First-principles data

| Formula | Symmetry | System | Method | Remark | Result |
|---|---|---|---|---|---|
| PaOI3 | C2/m | - | r²SCAN+rVV10 | - | volume per atom 34.8 Å^3/atom |
| BaKN₃W | #64 | - | the study of doping limits (r²SCAN, against HSE06's band edges) | - | p-type dopability limit above the valence band edge 1.43 eV; n-type pinning energy below the CBM -0.29 eV; doping limit (lesser of n-type and p-type) -0.29 eV |
| Os2As3Se | C2/m | - | r²SCAN+rVV10 | - | volume per atom 17.4 Å^3/atom |
| (0001)-oriented Hg₂Mg₅Rh₄ surface | #166 | - | r²SCAN | - | work function Φ 4.12 eV |
| ScMoO3 | Pnma | - | r²SCAN | - | net magnetic moment μ 0.00 μ_B/atom |
| LiMnAl2 | P4/mmm | - | r²SCAN | - | maximum local magnetic moment 3.16 μB; magnetisation μ_0M 0.00 T; spin polarization ratio at the Fermi energy (absolute value) 0.00 %; FM stabilisation energy against the most favourable competing order -50 meV per magnetic atom |
| Ga₂LiSbSe₂ | #186 | temperature: 300, carriers: electrons, doping: 19 | r²SCAN's bands with HSE06's correction to the gap (with spin-orbit coupling) | - | calculated fundamental gap including spin–orbit effects 1.84 eV |
| EuHfO₁₂Sc₂Y₂ | #8 | - | r²SCAN | the magnetic order is undecided | maximum local magnetic moment 6.00 μB; magnetisation μ_0M 0.00 T |
| BaHg₂Te₄Zn | #121 | - | r²SCAN+rVV10 | - | volume per atom 32.5 Å^3/atom |
| NaNb4In | P4/nmm | - | r²SCAN+rVV10 | - | net magnetic moment μ 0.00 μ_B/atom |
| LuNb₄Se₈ | #194 | - | r²SCAN+rVV10 | the magnetic order is undecided | maximum local magnetic moment 0.08 μB; magnetisation μ_0M 0.02 T; spin polarization ratio at the Fermi energy (absolute value) 20 % |
| (1̄12)-oriented AlCaHfO₆Y surface | #2 | - | r²SCAN | - | γ_surf 1.45 J m-2 |